Crystal & Case & Theory & Remark & Result \\
\hline
amorphous InGaZnO4 of low density (4.75 g/cm³) & O atom (bonded to 1 In and 2 Ga; 2.28 Å from the defect) at an O vacancy holding one H (charge +1; as H on metal; the missing O was bonded to 2 In and 1 Ga; nearest metals Ga at 1.8 Å, In at 2.3 Å, In at 2.4 Å, Ga at 3.3 Å and Zn at 3.4 Å) & r²SCAN & such values missed their lab check; a learned potential made the glass & ¹⁷O C_Q 6.47 MHz; asymmetry η$_Q$ of the quadrupole coupling tensor 0.42 \\
O$_2$ adsorbed on amorphous SiO$_2$ functionalized with Si-CH$_3$ groups at 4.1 per nm² & coverage 0.69 per nm², reacted: CH3O2 (with CH3 from the surface, on Si) & rev-vdW-DF2//r2SCAN+rVV10 & not checked against measurements; one small patch, and a learned potential made the glass; other products may be lower & ΔE$_{ads}$, reactive, from the gas phase (exothermic < 0) -1.70 eV \\